First-principles data

binary-encounter-Bethe (BEB) theory on G0W0 levels//ωB97X-D3(BJ) run on gaseous MgCl(NCO), name: chloro(isocyanato)magnesium (remark: not checked against measurements) finished: kiz (Maxwellian, Te = 2 eV) = 2e-16 m³/s, kiz (Maxwellian, Te = 3 eV) = 1.9e-15 m³/s, kiz (Maxwellian, Te = 5 eV) = 1.3e-14 m³/s, kiz (Maxwellian, Te = 10 eV) = 7.2e-14 m³/s
binary-encounter-Bethe (BEB) theory on G0W0 levels//ωB97X-D3(BJ) run on gaseous SiCl2BrI, name: bromodichloroiodosilane (remark: not checked against measurements) finished: kiz (Maxwellian, Te = 2 eV) = 5e-16 m³/s, kiz (Maxwellian, Te = 3 eV) = 4.4e-15 m³/s, kiz (Maxwellian, Te = 5 eV) = 2.9e-14 m³/s, kiz (Maxwellian, Te = 10 eV) = 1.4e-13 m³/s
binary-encounter-Bethe (BEB) theory on G0W0 levels//ωB97X-D3(BJ) run on gaseous SiPhCl2, name: dichloro(phenyl)silicon (remark: not checked against measurements) finished: kiz (Maxwellian, Te = 2 eV) = 7.4e-16 m³/s, kiz (Maxwellian, Te = 3 eV) = 5.6e-15 m³/s, kiz (Maxwellian, Te = 5 eV) = 3.5e-14 m³/s, kiz (Maxwellian, Te = 10 eV) = 1.7e-13 m³/s
binary-encounter-Bethe (BEB) theory on G0W0 levels//ωB97X-D3(BJ) run on gaseous InClI2, name: chlorodiiodoindium (remark: not checked against measurements) finished: kiz (Maxwellian, Te = 2 eV) = 7.1e-16 m³/s, kiz (Maxwellian, Te = 3 eV) = 5.6e-15 m³/s, kiz (Maxwellian, Te = 5 eV) = 3.3e-14 m³/s, kiz (Maxwellian, Te = 10 eV) = 1.5e-13 m³/s
binary-encounter-Bethe (BEB) theory on G0W0 levels//ωB97X-D3(BJ) run on gaseous Cu(OH)(iPr-amd), name: (N,N'-diisopropylacetamidinato)(hydroxo)copper (remark: not checked against measurements) finished: kiz (Maxwellian, Te = 2 eV) = 7.6e-16 m³/s, kiz (Maxwellian, Te = 3 eV) = 5.7e-15 m³/s, kiz (Maxwellian, Te = 5 eV) = 3.6e-14 m³/s, kiz (Maxwellian, Te = 10 eV) = 1.9e-13 m³/s
binary-encounter-Bethe (BEB) theory on G0W0 levels//ωB97X-D3(BJ) run on gaseous ZnEt2(NH3), name: amminediethylzinc (remark: not checked against measurements) finished: kiz (Maxwellian, Te = 2 eV) = 6.9e-16 m³/s, kiz (Maxwellian, Te = 3 eV) = 4.7e-15 m³/s, kiz (Maxwellian, Te = 5 eV) = 2.8e-14 m³/s, kiz (Maxwellian, Te = 10 eV) = 1.4e-13 m³/s
binary-encounter-Bethe (BEB) theory on Hartree-Fock orbitals with an ωB97M-V threshold run on gaseous NH, name: imidogen (remark: not checked against measurements) finished: kiz (Maxwellian, Te = 2 eV) = 1.5e-17 m³/s, kiz (Maxwellian, Te = 3 eV) = 2e-16 m³/s, kiz (Maxwellian, Te = 5 eV) = 1.8e-15 m³/s, kiz (Maxwellian, Te = 10 eV) = 1.2e-14 m³/s
binary-encounter-Bethe (BEB) theory on G0W0 levels//ωB97X-D3(BJ) run on gaseous SiH3F, name: fluorosilane (remark: not checked against measurements) finished: kiz (Maxwellian, Te = 2 eV) = 4.1e-17 m³/s, kiz (Maxwellian, Te = 3 eV) = 5.1e-16 m³/s, kiz (Maxwellian, Te = 5 eV) = 4.6e-15 m³/s, kiz (Maxwellian, Te = 10 eV) = 2.9e-14 m³/s
binary-encounter-Bethe (BEB) theory on G0W0 levels//ωB97X-D3(BJ) run on gaseous AlFBr2, name: dibromofluoroaluminium (remark: not checked against measurements) finished: kiz (Maxwellian, Te = 2 eV) = 2.3e-16 m³/s, kiz (Maxwellian, Te = 3 eV) = 2.2e-15 m³/s, kiz (Maxwellian, Te = 5 eV) = 1.6e-14 m³/s, kiz (Maxwellian, Te = 10 eV) = 8.3e-14 m³/s
binary-encounter-Bethe (BEB) theory on G0W0 levels//ωB97X-D3(BJ) run on gaseous TiF, name: titanium monofluoride (remark: not checked against measurements) finished: kiz (Maxwellian, Te = 2 eV) = 8.8e-16 m³/s, kiz (Maxwellian, Te = 3 eV) = 4e-15 m³/s, kiz (Maxwellian, Te = 5 eV) = 1.6e-14 m³/s, kiz (Maxwellian, Te = 10 eV) = 5.6e-14 m³/s
binary-encounter-Bethe (BEB) theory on G0W0 levels//ωB97X-D3(BJ) run on gaseous Mo(NtBu)2Me2, name: bis(tert-butylimido)dimethylmolybdenum (remark: not checked against measurements) finished: kiz (Maxwellian, Te = 2 eV) = 1.2e-15 m³/s, kiz (Maxwellian, Te = 3 eV) = 9e-15 m³/s, kiz (Maxwellian, Te = 5 eV) = 5.7e-14 m³/s, kiz (Maxwellian, Te = 10 eV) = 2.9e-13 m³/s
binary-encounter-Bethe (BEB) theory on G0W0 levels//ωB97X-D3(BJ) run on gaseous TiCp(OMe)2, name: (cyclopentadienyl)dimethoxotitanium (remark: not checked against measurements) finished: kiz (Maxwellian, Te = 2 eV) = 9.8e-16 m³/s, kiz (Maxwellian, Te = 3 eV) = 6.5e-15 m³/s, kiz (Maxwellian, Te = 5 eV) = 3.8e-14 m³/s, kiz (Maxwellian, Te = 10 eV) = 1.8e-13 m³/s
binary-encounter-Bethe (BEB) theory on G0W0 levels//ωB97X-D3(BJ) run on gaseous BOCl2, name: dichlorooxoboron (remark: not checked against measurements) finished: kiz (Maxwellian, Te = 2 eV) = 9.2e-17 m³/s, kiz (Maxwellian, Te = 3 eV) = 1.1e-15 m³/s, kiz (Maxwellian, Te = 5 eV) = 9.2e-15 m³/s, kiz (Maxwellian, Te = 10 eV) = 5.6e-14 m³/s
binary-encounter-Bethe (BEB) theory on G0W0 levels//ωB97X-D3(BJ) run on gaseous SeH(tBu), name: (tert-butyl)hydridoselenium (remark: not checked against measurements) finished: kiz (Maxwellian, Te = 2 eV) = 6e-16 m³/s, kiz (Maxwellian, Te = 3 eV) = 4.2e-15 m³/s, kiz (Maxwellian, Te = 5 eV) = 2.5e-14 m³/s, kiz (Maxwellian, Te = 10 eV) = 1.2e-13 m³/s
binary-encounter-Bethe (BEB) theory on G0W0 levels//ωB97X-D3(BJ) run on gaseous PtF(acac), name: (acetylacetonato)fluoroplatinum (remark: not checked against measurements) finished: kiz (Maxwellian, Te = 2 eV) = 6.7e-16 m³/s, kiz (Maxwellian, Te = 3 eV) = 5e-15 m³/s, kiz (Maxwellian, Te = 5 eV) = 3.1e-14 m³/s, kiz (Maxwellian, Te = 10 eV) = 1.6e-13 m³/s
binary-encounter-Bethe (BEB) theory on G0W0 levels//ωB97X-D3(BJ) run on gaseous TeCl(NiPr2), name: chloro(diisopropylamido)tellurium (remark: not checked against measurements) finished: kiz (Maxwellian, Te = 2 eV) = 1.2e-15 m³/s, kiz (Maxwellian, Te = 3 eV) = 7.8e-15 m³/s, kiz (Maxwellian, Te = 5 eV) = 4.5e-14 m³/s, kiz (Maxwellian, Te = 10 eV) = 2.2e-13 m³/s